Compound & Space group & Theory & Result \\
\hline
Bi$_{2}$MnZr$_{3}$Sc$_{3}$ & P-62m & r2SCAN & density 6.915 g cm⁻³; ⟨d$_{NN}$⟩ 2.897 Å; unit cell dimension a 7.785 Å; c lattice constant 4.033 Å; mean Bi–neighbor distance (9 nearest neighbors) 3.118 Å \\
CuAgIrY$_{3}$Mg$_{3}$ & P3 & optB88-vdW & electronic DOS in a window of about ±0.4 eV centered on the Fermi energy 0.766 states/eV per atom \\